Calculated properties

the study of doping limits (r2SCAN+rVV10, against HSE06's band edges) gives ordered PtSe1.5S0.5 [P-3m1, #164] an n-type Fermi-level limit below E_C of -0.56 eV.
the study of doping limits (r2SCAN, against HSE06's band edges) gives 3R-CuGaO2 an n-type Fermi-level limit below E_C of 0.64 eV and a p-type doping limit relative to the valence band maximum of -0.70 eV.
the study of doping limits (r2SCAN+rVV10, against HSE06's band edges) gives ordered CdTe0.75Se0.25 [Pmm2, #25] an n-type Fermi-level limit below E_C of -0.47 eV and a p-type doping limit relative to the valence band maximum of -0.21 eV.
the study of doping limits (r2SCAN, against HSE06's band edges) gives MgZnS2 [P-4m2] an n-type Fermi-level limit below E_C of 0.02 eV and a p-type doping limit relative to the valence band maximum of 0.19 eV.
the study of doping limits (r2SCAN, against HSE06's band edges) gives Sc6SeO12 [R-3, #148] an n-type Fermi-level limit below E_C of 1.75 eV and a p-type doping limit relative to the valence band maximum of 0.96 eV.
the study of doping limits (r2SCAN+rVV10, against HSE06's band edges) predicts that ordered ZnTe0.8S0.2 [Imm2, #44] has an n-type Fermi-level limit below E_C of 0.34 eV, a p-type doping limit relative to the valence band maximum of -0.70 eV and a lower of the n-type and p-type doping limits of -0.70 eV.
the study of doping limits (r2SCAN, against HSE06's band edges) gives B3As2P [Imm2, #44] an n-type Fermi-level limit below E_C of -0.29 eV and a p-type doping limit relative to the valence band maximum of -0.98 eV.
the study of doping limits (r2SCAN+rVV10, against HSE06's band edges) predicts that Li2GeSe2S [Cmc2_1, #36] has an n-type Fermi-level limit below E_C of 0.67 eV.
the study of doping limits (r2SCAN, against HSE06's band edges) gives Sc2Se3 [Fddd, #70] an n-type Fermi-level limit below E_C of -0.74 eV and a p-type doping limit relative to the valence band maximum of 0.16 eV.
the study of doping limits (r2SCAN+rVV10, against HSE06's band edges) gives CsK2VSe4 [Pnma] an n-type Fermi-level limit below E_C of -0.44 eV.
the study of doping limits (r2SCAN+rVV10, against HSE06's band edges) gives stannite Cu2HgSiTe4 an n-type Fermi-level limit below E_C of 0.39 eV and a p-type doping limit relative to the valence band maximum of -0.08 eV.
the study of doping limits (r2SCAN, against HSE06's band edges) gives Cu2In2TeS3 [C2, #5] an n-type Fermi-level limit below E_C of -0.15 eV, a p-type doping limit relative to the valence band maximum of -0.12 eV and a higher of the two doping limits, each measured into the gap from its band edge of -0.12 eV.
the study of doping limits (r2SCAN, against HSE06's band edges) predicts that BiB3S6 [P6_3/m, #176] has an n-type Fermi-level limit below E_C of 1.03 eV.
the study of doping limits (r2SCAN, against HSE06's band edges) predicts that Li2MgSiTe3Se [Pc] has an n-type Fermi-level limit below E_C of 1.14 eV, a p-type doping limit relative to the valence band maximum of 0.67 eV and a lower of the n-type and p-type doping limits of 0.67 eV.
the study of doping limits (r2SCAN, against HSE06's band edges) gives MgZn5O6 [P31m] an n-type Fermi-level limit below E_C of -1.51 eV and a p-type doping limit relative to the valence band maximum of 0.19 eV.
the study of doping limits (r2SCAN, against HSE06's band edges) gives Rb3BiO3 [P2_13, #198] an n-type Fermi-level limit below E_C of 0.58 eV.
the study of doping limits (r2SCAN, against HSE06's band edges) predicts that LiAgZn4Al2O8 [P2_1/c, #14] has an n-type Fermi-level limit below E_C of 1.07 eV, a p-type doping limit relative to the valence band maximum of 1.00 eV and a lower of the n-type and p-type doping limits of 1.00 eV.
the study of doping limits (r2SCAN, against HSE06's band edges) gives ThTi2O6 [P-31m, #162] an n-type Fermi-level limit below E_C of 0.09 eV.
the study of doping limits (r2SCAN, against HSE06's band edges) gives Ga2MoO6 [P42/mnm] an n-type Fermi-level limit below E_C of -0.47 eV, a p-type doping limit relative to the valence band maximum of 1.85 eV and a lower of the n-type and p-type doping limits of -0.47 eV.
the study of doping limits (r2SCAN, against HSE06's band edges) gives (NH4)6Tl3Mg8RuF27 [R-3, #148] an n-type Fermi-level limit below E_C of 4.10 eV.
the study of doping limits (r2SCAN, against HSE06's band edges) gives Hg3ZnTeS3 [R3m, #160] an n-type Fermi-level limit below E_C of -0.45 eV.
the study of doping limits (r2SCAN+rVV10, against HSE06's band edges) predicts that ordered Ge0.25Si0.75 [P-3m1, #164] has an n-type Fermi-level limit below E_C of -1.04 eV and a p-type doping limit relative to the valence band maximum of -1.81 eV.
the study of doping limits (r2SCAN, against HSE06's band edges) predicts that Tl3AsO4 [P6_3, #173] has an n-type Fermi-level limit below E_C of 0.22 eV.
the study of doping limits (r2SCAN, against HSE06's band edges) gives Mg15CdO16 [Cmmm] an n-type Fermi-level limit below E_C of 2.02 eV and a p-type doping limit relative to the valence band maximum of 0.48 eV.